Simulation summary

Crystal & Space group & System & Theory & Remark & Surface energy σ [J/m²] \\
\hline
(1 1 0)-oriented orthorhombic Mg$_2$CdS$_3$ surface & No. 36 & - & r2SCAN+rVV10 & - & 0.65 \\
(0001)-oriented rhombohedral Sc$_2$C surface & No. 166 & - & r2SCAN meta-GGA & - & 1.08 \\
(2 0 -1)-oriented monoclinic Ga$_4$SnO$_8$ surface & No. 12 & - & r2SCAN meta-GGA & - & 0.83 \\
(1 1 2)-oriented orthorhombic CaAgPO$_4$ surface & No. 63 & - & r2SCAN meta-GGA & perhaps lowered by a distortion & 0.66 \\
(21-30)-oriented hexagonal LaNiAl surface & No. 189 & spin-paired calculation & r2SCAN meta-GGA & - & 1.17 \\
(0 1 3)-oriented monoclinic Hf$_2$TiO$_6$ surface & No. 14 & - & r2SCAN meta-GGA & - & 1.29 \\
NaLiMgSiTe4 & I-4 & (211) surface & r2SCAN+rVV10 & - & 0.43 \\
Sr5Cu2O8 & I4/mmm & (112) surface & r2SCAN+U & - & 1.05 \\